First-principles data

* CdO4Sc2 [No. 227]: DFT-r2SCAN enthalpy of formation -3.12 eV atom⁻¹
* AlMn8Zr3 [No. 156]: DFT-r2SCAN enthalpy of formation -0.16 eV atom⁻¹
* Ge3Nb3Sc2 [No. 38]: DFT-r2SCAN enthalpy of formation -0.70 eV atom⁻¹
* FeNiO12V4 [No. 12]: DFT-r2SCAN enthalpy of formation -2.26 eV atom⁻¹